At the DD-PBE0 on HSE06 geometries level, Rh_Zr in m-zirconium dioxide (charge +2, spin 3/2, about C1 symmetry, nucleus: Zr with 7 O at 2.03 to 2.29 Å, 3.8 Å from the atom with the most spin) (remark: not checked against measurements; a lower, rearranged state exists) shows a quadrupole interaction constant eQV_zz/h for zirconium-91 of -43.4 MHz.